Simulation summary

formula; system; functional; remark; mean magnitude of the ²H quadrupolar coupling constant C_Q over 8 sites [MHz]; smallest absolute ²H quadrupole coupling constant C_Q among 8 sites [MHz]; ²H C_Q magnitude (max. of 8 sites) [MHz]; standard deviation (1σ) of the magnitude of the ²H quadrupolar coupling constant C_Q over 8 sites [MHz]
low-density a-InGaZnO4 model with ρ = 5.53 g·cm⁻³; hydroxyl's H at an O vacancy holding two H (charge +2); HSE06 on r²SCAN geometries; "such values missed their lab check, which had only other elements; a learned potential made the glass; some sites include a lasting rearrangement of the glass"; 0.242; 0.182; 0.289; 0.040